First-principles data

compound	functional	remark	rate per path of hopping on the terrace (25 °C) [s⁻¹]	rate per path of hopping on the terrace (100 °C) [s⁻¹]	rate per path of hopping on the terrace (250 °C) [s⁻¹]	rate per path of hopping on the terrace (400 °C) [s⁻¹]
a single Ni adatom at an A step (with a square microfacet) of Ag(111)	transition-state theory on RPBE with r2SCAN+rVV10's prefactor	the same calculation in r2SCAN+rVV10 missed its lab check on barriers; functionals disagree on its spin; only a scale, as the barrier is under 3 kT	1.8e+11	3e+11	5.2e+11	7.1e+11